First-principles data

W2Cs2O7 (space group P2_12_12) by r²SCAN+U+rVV10 => ΔH_f -2.32 eV/atom
ZnGa2GeAs4 (space group I-4) by r²SCAN+rVV10 => ΔH_f -0.32 eV/atom
Y7GdSi8O28 (space group P1) by DFT-r2SCAN => ΔH_f -3.49 eV/atom
Mo6HfCs8O24 (space group C2/m) by DFT-r2SCAN => ΔH_f -2.39 eV/atom
AgPH2S (space group P2) by r²SCANh => ΔH_f -0.11 eV/atom
Al7Ga2 (space group P-3m1) by DFT-r2SCAN => ΔH_f 0.04 eV/atom
YGeTe (space group P-3m1) by r²SCAN+rVV10 => ΔH_f -0.97 eV/atom
VO5As (space group Pnma) by DFT-r2SCAN => ΔH_f -1.86 eV/atom
infinite-layer NiLaO2 by DFT-r2SCAN => ΔH_f -2.45 eV/atom
Pd4Mg3Sb (space group Im-3m) by OFR2 => ΔH_f -0.63 eV/atom
MoScGe (space group P-62m) by DFT-r2SCAN => ΔH_f -0.44 eV/atom
V2CaO6 (space group C2/m) by r²SCAN+rVV10 => ΔH_f -2.84 eV/atom [measured: formation enthalpy -2335.5 kJ/mol (298 K)]
Ga2Nb (space group Cmmm) by DFT-r2SCAN => ΔH_f -0.33 eV/atom
WTaRu2Sr4O12 (space group P-1) by DFT-r2SCAN => ΔH_f -2.62 eV/atom
RbB4CN3 (space group Pccn) by DFT-r2SCAN => ΔH_f -1.02 eV/atom
SrBON (space group R3c) by DFT-HSE06 => ΔH_f -2.02 eV/atom
BiCsO3 (space group Fd-3m) by r²SCAN+rVV10 => ΔH_f -1.25 eV/atom
As2Te3 (space group P-3c1) by r²SCAN+rVV10 => ΔH_f 0.02 eV/atom [measured: As2Te3 (C2/m): formation enthalpy -9 kcal/mol (298 K)]
Ca5Ga12O8H8S12Cl2 (space group P-3m1) by HSE06+D3 => ΔH_f -1.39 eV/atom
AuGd15Ca8O32 (space group C2/m) by DFT-r2SCAN => ΔH_f -3.33 eV/atom
AlLiGe (space group F-43m) by DFT-r2SCAN => ΔH_f -0.36 eV/atom
In12Ag6Pd8IrRhLi4 (space group F-43m) by rev-vdW-DF2 => ΔH_f -0.34 eV/atom
Co5Pt6Si (space group P-3m1) by DFT-r2SCAN => ΔH_f -0.17 eV/atom
BeAg2SiSe2S2 (space group Pc) by r²SCAN+rVV10 => ΔH_f -0.55 eV/atom